Computed values

1. Mg2CdZnTe4 (P-42m): QSGW with the vertex vertex-corrected QSGW band gap 3.00 eV, lowest direct QP bandgap (QSGW incl. vertex correction) 3.00 eV
2. Cu1 I2 Li1 (#122): r²SCAN total magnetic moment per atom 0.00 μB/atom